Simulation summary

We ran LDA on the Co2AlSi2 (10-10) surface (space group P-3m1) (10.1 Å slab) and found that its density of states within about 0.2 eV of the Fermi energy is 0.511 states/eV per atom.

We ran GGA-PBEsol on Rh5Pt4 (space group I4/mmm) and found that its density of states within about 0.2 eV of the Fermi energy is 1.704 states/eV per atom.

We ran HSE on the (110) surface of Ca2PtPd (space group Fm-3m) (7.3 Å film) (remark: doubtful) and found that its density of states within about 0.2 eV of the Fermi energy is 0.255 states/eV per atom.

We ran LDA on the Ni4AgAl5 (101) surface (space group P4/mmm) (11.3 Å slab) and found that its density of states within about 0.2 eV of the Fermi energy is 0.445 states/eV per atom.

We ran GGA-PBEsol on the (110) surface of Pt4NiAg (space group P4/mmm) (5.8 Å film) and found that its density of states within about 0.2 eV of the Fermi energy is 1.550 states/eV per atom, its spin polarization near EF is -21.56 % and its highest spin moment of any atom is 0.684 μB.

We ran LDA on the YCoSb2 (100) surface (space group P4/nmm) (8.5 Å slab) and found that its density of states within about 0.2 eV of the Fermi energy is 0.703 states/eV per atom, its spin polarization near EF is -9.39 % and its highest spin moment of any atom is 0.568 μB.

When YAgAl (space group P-6m2) is calculated with r2SCAN+D3(BJ)-ATM, the density of states within about 0.2 eV of the Fermi energy is 0.427 states/eV per atom.

When the (001) surface of In3Te (space group Pnma) (16.1 Å film) is calculated with HSE (remark: doubtful), the density of states within about 0.2 eV of the Fermi energy is 0.301 states/eV per atom.

We ran GGA-PBEsol on the (311) surface of Pt (space group Fm-3m) (5.9 Å film) and found that its density of states within about 0.2 eV of the Fermi energy is 1.190 states/eV per atom.

We ran optB88-vdW on the RhZn2Ga (0001) surface (space group P6_3/mmc) (11.9 Å slab) and found that its density of states within about 0.2 eV of the Fermi energy is 0.488 states/eV per atom.

When the Ca4PtAu (101) surface (space group P4/mmm) (4.0 Å slab) is calculated with r2SCAN+D3(BJ), the density of states within about 0.2 eV of the Fermi energy is 0.672 states/eV per atom.

We ran MGGAC on the Ta2Mo5 (10-11) surface (space group R-3m) (11.4 Å slab) and found that its density of states within about 0.2 eV of the Fermi energy is 0.711 states/eV per atom.

We ran GGA-PBEsol on the ordered IrIn0.2Ga0.8 (110) surface (space group P4/mmm) (4.2 Å slab) and found that its density of states within about 0.2 eV of the Fermi energy is 0.843 states/eV per atom.

We ran HSE on the (11-20) surface of Sc2AsS (space group R-3m) (5.6 Å film) and found that its density of states within about 0.2 eV of the Fermi energy is 0.246 states/eV per atom.

We ran MVS on the (100) surface of Au3Ag4Sn2 (space group C2/m) (8.9 Å film) (remark: doubtful) and found that its density of states within about 0.2 eV of the Fermi energy is 0.314 states/eV per atom.

We ran r²SCAN on the YNi4Ga2Al (11-20) surface (space group R-3m) (10.0 Å slab) and found that its density of states within about 0.2 eV of the Fermi energy is 0.551 states/eV per atom.

We ran SOGGA on Zr2Ti3C5 (space group Immm) and found that its density of states within about 0.2 eV of the Fermi energy is 0.156 states/eV per atom.

We ran HSE12s on the ordered Sr1.5Ca0.5Zn (110) surface (space group P4/mmm) (10.9 Å slab) and found that its density of states within about 0.2 eV of the Fermi energy is 0.849 states/eV per atom.

We ran GGA-PBEsol on the (100) surface of SnTe3 (space group P4/nmm) (4.4 Å film) (remark: doubtful) and found that its density of states within about 0.2 eV of the Fermi energy is 0.303 states/eV per atom.

When the Nb2PtAl3 (10-10) surface (space group P6_3/mmc) (13.5 Å slab) is calculated with GGA-PBEsol, the density of states within about 0.2 eV of the Fermi energy is 0.536 states/eV per atom.

When a (110) thin film of MnNi3Ga (~8 Å thick, indexed on the ordered crystal's axes, outermost Ni replaced by Pt) is calculated with HISS (remark: doubtful: the cells may differ in a second way, such as a distortion that only some of them made, so their differences needn't come from the stated change), the density of states within about 0.2 eV of the Fermi energy is 0.281 states/eV per atom, the spin polarization near EF is -6.77 % and the highest spin moment of any atom is 4.347 μB.

We ran HISS+SOC on Co2Ga2Ge (space group P-3m1) and found that its density of states within about 0.2 eV of the Fermi energy is 0.403 states/eV per atom.

We ran HSE on the Ti3AuAl2 (010) surface (space group Cmmm) (5.9 Å slab) and found that its density of states within about 0.2 eV of the Fermi energy is 0.700 states/eV per atom.

When the theta-CuGa2 (001) surface (space group P4/mmm) (11.5 Å slab) is calculated with r2SCAN+D3(BJ), the density of states within about 0.2 eV of the Fermi energy is 0.387 states/eV per atom.

We ran r²SCAN on the RuIr5 (110) surface (space group P4/mmm) (3.8 Å slab) and found that its density of states within about 0.2 eV of the Fermi energy is 1.826 states/eV per atom.

We ran GGA-PBEsol on Sc3Rh2In3 (space group P-62m) and found that its density of states within about 0.2 eV of the Fermi energy is 0.652 states/eV per atom, its Voigt–Reuss–Hill shear modulus is 44.31 GPa, its modulus of elasticity (Hill average) is 116.2 GPa, its elastic stiffness constant C11 is 168.2 GPa, its elastic stiffness constant C12 is 78.88 GPa and its elastic stiffness constant C13 is 77.57 GPa.

When the CrTiSiN (11-20) surface (space group R3m) (8.7 Å slab) is calculated with HSE, the density of states within about 0.2 eV of the Fermi energy is 0.302 states/eV per atom, the spin polarization near EF is -3.56 % and the highest spin moment of any atom is 2.997 μB.

When Sn2Ge3C (space group Imm2) is calculated with PBEsol+D3, the density of states within about 0.2 eV of the Fermi energy is 0.135 states/eV per atom.

When Mg3Zn2In (space group P4/mmm) is calculated with HSE, the density of states within about 0.2 eV of the Fermi energy is 0.302 states/eV per atom.

When the ZrTa5Mo6 (001) surface (space group Immm) (6.8 Å slab) is calculated with r2SCAN+D3(BJ)+SOC, the density of states within about 0.2 eV of the Fermi energy is 1.015 states/eV per atom.

When the YGe (001) surface (space group I4_1/amd) (10.6 Å slab) is calculated with MVS, the density of states within about 0.2 eV of the Fermi energy is 0.668 states/eV per atom.

When the YSc2Te4 (001) surface (space group C2/m) (12.8 Å slab) is calculated with HSE, the density of states within about 0.2 eV of the Fermi energy is 0.443 states/eV per atom.